| crystal | space group | case | method | computed electronic band gap [eV] |
|---|---|---|---|---|
| CdIn2GeN4 | I-42m | start: HSE06 | GW (G0W0@HSE06) | 1.47 |